Simulation summary

The point defect Te(Si) in diamond cubic silicon (net spin 0 μB at charge +2 and 1 μB at charge +1) was studied in HSE06 (remark: such values missed their lab check), where its emission bandwidth at 0 K for electron capture by a center of charge +2 equals 0.07 eV and its 0 K emission peak width (FWHM) for capture of a VBM hole by the +1 charge state equals 0.08 eV. An O atom (bonded to 2 In and 1 Ga; to 3 In and 1 Ga without the defect; 2.78 Å from the defect) at interstitial H (charge -1; as H on metal; nearest metals In at 1.8 Å, In at 2.0 Å, Ga at 3.3 Å, Ga at 3.4 Å and Ga at 3.5 Å) in a-InGaO (In:Ga = 3:1) was studied in r2SCAN (remark: such values missed their lab check; a learned potential made the glass; usually not the lowest form at this charge; includes a lasting rearrangement of the glass), where its ¹⁷O quadrupolar coupling constant C_Q equals -4.03 MHz and its EFG tensor asymmetry equals 0.86. Within LAK ΔSCF on r2SCAN geometries, an In atom (with a share of the trapped electrons; neighbours O at 2.12, 2.14, 2.20 and 2.63 Å; nearest metal In at 2.69 Å; 2.9 Å from the defect) at interstitial H (charge -1; as a hydroxyl; nearest metals In at 2.4 Å, In at 2.4 Å, In at 2.5 Å, In at 2.9 Å and Ga at 3.0 Å) in a-In–Ga–Zn–O with cation ratio In:Ga:Zn = 4:1:1 (remark: not checked against measurements; a learned potential made the glass; metals trap two of the electrons, and in HSE06 such forms are almost never as stable as charge +1; includes a lasting rearrangement of the glass; without the cell's charged background, about 0.2 eV higher per unit of positive charge) is found to have an In 3d core-level shift (CLS) from the mean In binding energy in the pristine film of 0.18 eV. zinc blende ZnO with Cd on 8.33% of the cation sites (stress-free, one quasi-random Zn44Cd4O48 cell) was studied in HSE06 on r2SCAN+rVV10 geometries (remark: this method missed its lab check), where its calculated E_gap (counting any defect levels) equals 2.23 eV. Within HSE06, oxygen vacancy near the a-La₂O₃/a-HfO₂ interface (3.5 Å into the amorphous La2O3 from interface 2, at a site bonded to 4 La) (remark: one site in one model; a nearby site is lower; a lower state of another sort isn't counted; not converged with the cell's size; a lower structure may be missing; this method missed its lab check; includes rebonding) is found to have a vertical CTL (+2 → +1) referenced to the VBM of a-La₂O₃ of 4.72 eV, an E_relax after vertical transition (+2 → +1) of 1.07 eV, a vertical CTL (+1 → +2) referenced to the VBM of a-La₂O₃ of 2.49 eV, an E_relax after vertical transition (+1 → +2) of 1.16 eV and a mass-weighted structural difference between the equilibrium geometries in charge states +2 and +1 of 11.2 amu^½ Å. Within PBEsol on r2SCAN geometries, vacancy-assisted Ta migration in scandium trialuminide (Al₃Sc) (Pm3̄m) (on Al's site, paired with a vacancy of Al) (remark: the same calculation in r2SCAN missed its lab check; sensitive to the numerical settings) is found to have a Q at fixed vacancy concentration of 1.33 eV. the dissociative attachment of a free electron to MnI(CO)₂ (gas phase, products Mn(CO)₂⁻ and I) was studied in CCSD(T)//ωB97X-D3(BJ) (remark: not checked against measurements; a ground state's spin is unsure), where its thermochemical threshold at 0 K equals 2.43 eV. The point defect F(N) in α-gallium nitride (neutral, F relaxed off the site, like an interstitial beside a vacancy, 1e20 defects/cm³) was studied in PBEsol (partly with r2SCAN force constants) + T-matrix and Boltzmann transport (remark: the same calculation in r2SCAN missed its lab check), where its mean phonon-defect scattering rate τ⁻¹ at a frequency of 1 THz equals 0.63 ns⁻¹, its mean phonon-defect scattering rate τ⁻¹ at a frequency of 1.5 THz equals 6.7 ns⁻¹, its mean phonon-defect scattering rate τ⁻¹ at a frequency of 2 THz equals 140 ns⁻¹, its mean phonon-defect scattering rate τ⁻¹ at a frequency of 3 THz equals 76 ns⁻¹, its mean phonon-defect scattering rate τ⁻¹ at a frequency of 4 THz equals 53 ns⁻¹ and its mean phonon-defect scattering rate τ⁻¹ at a frequency of 6 THz equals 64 ns⁻¹. Within PBEsol ΔSCF on r2SCAN+rVV10 geometries, a Cl atom (bonded to Sn) of intact adsorbed SnCl4 on clean RuAl(110) surface (coverage 1.00 per nm²) (remark: its lab check passed, but had no case like this; partly dissociated, with a bond stretched by over 18%; at best metastable, as a reacted form is lower; a charge-transfer final state, so the main line may lie higher) is found to have a Cl 2p3/2 BE (vs. EF, one-point calibration to experiment) of 198.03 eV. Within r2SCAN, Li and Ga co-doped wurtzite ZnO (4.17% and 4.17% of cation sites, respectively) (stress-free, one quasi-random Zn44Li2Ga2O48 cell) (remark: not checked against measurements) is found to have a unit-cell edge length a of 3.230 Å and a cell parameter c of 5.197 Å. Within a mean-field microkinetic model on RPBE//rev-vdW-DF2 (worse than guessing on published processes), thermal ALD of Ni2Si on Ni-terminated δ-Ni2Si(100) (axes b < a < c) from Ni(tmeda)Cl2, then SiHCl3, then H2 (doses: 10 Pa for 2 s then 100 Pa for 10 s then 100 Pa for 10 s, with 5 s purges, tmeda: tetramethylethylenediamine) (remark: this model missed its lab check; growth from the precursor alone may be false; the model has no sink for the precursor's carbon, so any that stays limits growth; some by-products' volatility is assumed; the precursor may be bound too weakly, as this method favours another spin; self-limited growth) is found to have a net Ni loading per cycle at T = 100 °C of 0.37 atoms/nm², a net Si loading per cycle at T = 100 °C of 0.14 atoms/nm², a net Ni loading per cycle at T = 200 °C of 3.2 atoms/nm², a net Si loading per cycle at T = 200 °C of 1.2 atoms/nm², a net Ni loading per cycle at T = 300 °C of 4.1 atoms/nm² and a net Si loading per cycle at T = 300 °C of 1.8 atoms/nm². An O atom (bonded to 2 In and 1 Ga; 3.00 Å from the defect) at an O vacancy (charge 0; the missing O was bonded to 1 In and 1 Ga; nearest metals In at 1.6 Å, Ga at 1.6 Å, In at 3.2 Å, Zn at 3.6 Å and Ga at 3.8 Å) in low-density amorphous structure of InGaZnO₄ at 4.75 grams per cubic centimetre was studied in LAK on r2SCAN geometries (remark: such values missed their lab check; a learned potential made the glass), where its ¹⁷O quadrupolar coupling constant C_Q equals -3.97 MHz. Within transition-state theory on optB88-vdW//r2SCAN+rVV10, RuO4 adsorbed on a full inhibitor layer of 1,2,4-triazole (bound by triazole + NH2* → C2H2N3* + NH3; 3.4 per nm²) on amorphous Si₃N₄ surface with 4.3 NH₂ nm⁻² and 4.3 NH nm⁻² (1.16 nm² cell) (remark: not checked against measurements; one patch of a glass that a learned potential made; the slab has a lower form; with estimated vibrations) is found to have an Arrhenius E_des for intact molecular desorption at 250 °C of 0.57 eV, a base-10 logarithm of the rate constant for desorption of the intact molecule in s⁻¹ at 150 °C of 8.6, a base-10 logarithm of the rate constant for desorption of the intact molecule in s⁻¹ at 250 °C of 9.9 and a base-10 logarithm of the rate constant for desorption of the intact molecule in s⁻¹ at 350 °C of 10.8. Within LDA, TiO₂:Y (α-PbO₂ structure, 2 Y_Ti and 1 V_O in the 8-f.u. cell) (lowest arrangement found, stress-free) (remark: the same calculation in r2SCAN+rVV10 missed its lab check; the α-PbO2-type cell is probably only metastable; the α-PbO2-type cell is partly reconstructed; these methods wrongly put other TiO2 phases below rutile; the α-PbO2-type cell's phonons weren't tested) is found to have a relative phase energy E − E(rutile) of -130.0 meV per formula unit. Within r2SCAN+rVV10, atomic H adsorbed on amorphous Al2O3 with 7.2 F per nm² (coverage 0.90 per nm²) (remark: one small patch, and a learned potential made the glass; the surface is metastable, as it has a lower form) is found to have a d_min(H_ads-O_surf) of 0.99 Å. The reaction Ti-O + H2 → Ti-H + H-O of one molecule with one Ti-O bond in TiO₂ (amorphous) (at one 1.87 Å bond picked for a low transition state, with the attacked Ti bonded to 5 O, and the leaving O to 3 Ti at angles of 101° and 124° to the bond) was studied in r2SCAN+rVV10 (remark: this method missed its lab check on reaction energies; a learned potential made the glass; other bonds change too; the search is unsure in glasses with a metal; reducing the cations instead may be far more favourable; the attacked bond doesn't fully break), where its energy of the product minus that of the free molecule plus the empty glass equals 0.76 eV. Within r2SCAN on r2SCAN+rVV10 geometries, a C atom (in CH3; bonded to 3 H, and to Si of the surface) of reacted AlMe2Cl (split into CH3AlCl (on O) and CH3 (on Si)) on dehydrated amorphous SiO₂ surface exposing strained silicon atoms and bearing 1.4 free OH groups per square nanometer (coverage 0.69 per nm²) (remark: one small patch, and a learned potential made the glass; the surface is metastable, as it has a lower form; other products may be lower) is found to have a ground-state q_Bader(C) of -0.84 e, a QTAIM charge of C in the presence of the core hole, including the hole's charge of -1.44 e and an adsorbate's uptake of Bader electrons in response to core ionisation (overstates the charge transfer) of 0.20. amorphous Hf₄₁Si₁₁N₄₈ with one Hf atom replaced by Ru (mean over sites) was studied in PBEsol on r2SCAN geometries (remark: not checked against measurements; a learned potential made the glass; the electronic state varies in some hops; some hops don't start from their lowest state; sites were chosen for an easy hop of the host's atom), where its Em (hop into adjacent Hf vacancy) equals 1.06 eV. The point defect Wᵢ in pentatungsten trisilicide (W₅Si₃) (I4/mcm) was studied in PBEsol (remark: the same calculation in r2SCAN missed its lab check on diffusion in compounds; its lowest form is W on Si's site plus Si interstitial; a lower path may exist), where its basal-plane migration energy equals 1.93 eV, its activation energy for diffusion in the basal plane (formation + migration), stoichiometric crystal at 300 °C equals 7.05 eV, its basal-plane migration barrier relative to the lowest metastable state on the path equals 1.76 eV, its energy of the saddle point for in-plane (basal) diffusion above the unreconstructed defect configuration equals 1.14 eV, its c-axis migration barrier equals 2.33 eV and its activation energy for diffusion along c (formation + migration), stoichiometric crystal at 300 °C equals 7.45 eV. Within optB88-vdW//r2SCAN+rVV10, the reaction SiH2I2 → SiHI* + H* + I* (in which further bonds part too) on pristine W(110) (1.13 nm² cell) (remark: not checked against measurements; other bonds change too) is found to have an energy change of reaction from isolated reactants to adsorbed products of -4.55 eV. Within harmonic transition-state theory on rev-vdW-DF2, the reaction Ir(Me-amd)(CO)2* + O* → Ir(CO)2* + CH3NC(CH3)(O)NCH3* on Ir(111) (Me-amd: N,N'-dimethylacetamidinate) (remark: this method missed its lab check on barriers; only an estimate, as no saddle converged; further bonds break past the saddle) is found to have a 200 °C forward rate constant per site at unit coverages, log10(k/s⁻¹) of -3.7, a 300 °C forward rate constant per site at unit coverages, log10(k/s⁻¹) of -1.1, a 400 °C forward rate constant per site at unit coverages, log10(k/s⁻¹) of 0.7 and a log10(k_rev/s⁻¹) at 300 °C, per site at unit coverages of 6.9. The 12 O atoms (those within 4 Å of the defect) at an O vacancy (charge +2; the missing O was bonded to 3 In; nearest metals In at 2.1 Å, In at 2.3 Å, In at 2.9 Å, Zn at 2.9 Å and Zn at 3.1 Å) in a-InZnO (In:Zn = 1:5) was studied in r2SCAN (remark: not checked against measurements; a learned potential made the glass; includes a lasting rearrangement of the glass; without the cell's charged background, about 0.2 eV higher per unit of positive charge), where its average initial-state O 1s BE shift vs. the same atoms in the defect-free cell equals -0.17 eV. The (Nᵢ–Si(Hf)) defect complex in m-hafnium oxide (charge +3) was studied in r2SCAN (remark: such values missed their lab check), where its initial-state O 1s core-level shift (CLS) in binding energy vs. pristine bulk, mean over 2 atoms 1.9 Å from the defect centre equals 2.85 eV, its initial-state ΔEB(O 1s), defective minus perfect crystal, for a single atom 2.0 Å from the defect centre (lower signed value of 2 site types there) equals 1.19 eV, its initial-state ΔEB(O 1s) w.r.t. perfect crystal (one atom at r = 2.0 Å from defect center, higher-valued of 2 site types at this r) equals 2.63 eV, its initial-state ΔEB(O 1s), defective minus perfect crystal, for a single atom 2.1 Å from the defect centre (lower signed value of 2 site types there) equals 0.99 eV, its initial-state ΔEB(O 1s) w.r.t. perfect crystal (one atom at r = 2.1 Å from defect center, higher-valued of 2 site types at this r) equals 1.19 eV and its initial-state O 1s core-level binding energy shift relative to the pristine crystal for an atom 2.2 Å from the defect center equals 1.11 eV. Within ωB97M-V//ωB97X-D3(BJ), the gas-phase electron-impact dissociative ionization SiF₂I₂ + e⁻ → I⁺ + SiF₂I + 2e⁻ (remark: not checked against measurements) is found to have a thermochemical threshold at 0 K of 13.48 eV. Within HSE06, the point defect V(P) in zinc-blende indium phosphide (in its lowest form at each charge) is found to have a formation energy relative to the unstrained crystal at -1.5% hydrostatic volume strain, charge +1, Fermi energy at the valence band edge of -59 meV, a formation energy relative to the unstrained crystal at +1.5% hydrostatic volume strain, charge +1, Fermi energy at the valence band edge of 39 meV, a formation energy relative to the unstrained crystal at -2% biaxial strain in the (001) plane, most stable orientation, defect charge +1, Fermi energy at the valence band edge of -87 meV, a formation energy relative to the unstrained crystal at +2% biaxial strain in the (001) plane, most stable orientation, defect charge +1, Fermi energy at the valence band edge of 120 meV, a strain-induced shift in formation energy for the lowest-energy defect orientation, uniaxial stress along [110], -1% strain, q = +1, EF = E_VBM of -22 meV and a strain-induced shift in formation energy for the lowest-energy defect orientation, uniaxial stress along [110], +1% strain, q = +1, EF = E_VBM of 19 meV. Sr1 Zn5 (Pnma) (r2SCAN structure, axes b < c < a) was studied in LAK, where its a-axis ρ₀λ figure of merit in the constant-mean-free-path approximation equals 21.2 ×10⁻¹⁶ Ω m², its ρ₀λ product along b (constant mean free path approximation) equals 20.0 ×10⁻¹⁶ Ω m², its ρ₀λ product along c (constant mean free path approximation) equals 19.5 ×10⁻¹⁶ Ω m² and its resistivity scaling figure of merit ρλ (constant-λ approximation, from orientation-averaged σ) equals 20.2 ×10⁻¹⁶ Ω m². Within ωB97M-V//ωB97X-D3(BJ), the gas-phase fragmentation of SiHFClBr⁺ to H⁺ and neutral SiFClBr (remark: not checked against measurements) is found to have a ΔE_diss(0 K) of 6.50 eV. the SiI₂ adsorbate on Mo(111) was studied in rev-vdW-DF2 (remark: this method missed its lab check), where its energy of adsorption (negative = exothermic) equals -4.08 eV and its formation energy (gas-phase references: HI, SiH₄, H₂) equals -4.17 eV. Within ωB97M-V//ωB97X-D3(BJ), the gas-phase dissociation SiH2(OSiH3)⁻ → SiH2⁻ + SiH3O (remark: not checked against measurements) is found to have a ΔE_diss(0 K) of 4.92 eV. oxygen vacancy near the a-HfO₂/a-InGa₃Zn₂O₈ interface (4.1 Å into the amorphous InGa3Zn2O8 from interface 1, at a site bonded to 1 Ga + 2 In) was studied in HSE06 (remark: one site in one model; one charge is only metastable; the glass itself may hold the carrier; a nearby site is lower; a lower structure may be missing; this method missed its lab check; includes rebonding), where its mass-weighted structural difference between the equilibrium geometries in charge states +2 and 0 equals 15.4 amu^½ Å. Within r2SCAN + transition-state theory, oxygen vacancy in 1:2:1 amorphous In-Ga-Zn oxide (In:Ga:Zn cation ratio) (171-atom sample no. 8) (remark: a learned potential made the glass; not checked against measurements; corrected for the glass's own relaxation) is found to have a log10 D (cm²/s) at 100 °C, EF at the CBM, with trapping in charge state 0 of -19.5, a log10 D (cm²/s) at 200 °C, EF at the CBM, with trapping in charge state 0 of -15.7, a log10 D (cm²/s) at 300 °C, EF at the CBM, with trapping in charge state 0 of -13.2 and a log10 D (cm²/s) at 400 °C, EF at the CBM, with trapping in charge state 0 of -11.5. Within ωB97M-V/SMD//B3LYP-D4, the cleavage of the In–O bond by HCl in water for the In(OH)₂(H₂O)-OIn(OH)₂(H₂O) cluster model of In₂O₃ (3 further explicit waters, etchant at 1 mol/L, its parts already together, a path on which the metal first binds the new group) (remark: this method missed its lab check; the change with temperature is unreliable; the metal has fewer neighbors than in many solids, so may react far more easily than its film; the metal may hold too few waters; ωB97M-V's barriers on metals are below measured ones; forms with a further bridge, which can be much lower, were left out) is found to have a Gibbs energy of activation at 80 °C taken as the largest increase from the reactants or any preceding minimum of 37.1 kJ/mol and a log10(k_Eyring/s⁻¹) per bond at 80 °C with 1 mol/L pre-associated etchant of 7.4.